Calculated properties

| formula | symmetry | case | method | remark | result |
|---|---|---|---|---|---|
| cubic MoCd6 intermetallic | Fm-3m | - | DFT (r2SCAN) | doubtful | density of states within about 0.2 eV of the Fermi energy 0.425 states/eV per atom; spin polarization P close to the Fermi level -62.82 %; largest local spin magnetic moment μ_spin 0.235 μ_B |
| Ti2WAl2 | C2/m | at 15 GPa | vdW-DF | - | density of states within about 0.2 eV of the Fermi energy 0.656 states/eV per atom |
| monoclinic AuAg intermetallic | P21/m | - | DFT-PBEsol | - | density of states within about 0.2 eV of the Fermi energy 0.259 states/eV per atom |
| rhombohedral BaCoCu2 intermetallic | R-3m | - | HISS | doubtful: the cell isn't fully relaxed | density of states within about 0.2 eV of the Fermi energy 0.297 states/eV per atom; spin polarization P close to the Fermi level 21.91 %; largest local spin magnetic moment μ_spin 1.985 μ_B |